- baddeleyite-type hafnium oxide, Re at the Hf position, net spin moment: 3 μB for charge -2, 2 μB for charge -3, metastable defect configuration for charge -3: HISS (remark: one charge is never the lowest (negative U); the spin is unsure; such barriers missed their lab check, and real ones can be far lower) classical capture barrier from the configuration-coordinate curves (electron capture at charge -2) 0.14 eV, Marcus capture barrier (electron capture at charge -2) 0.15 eV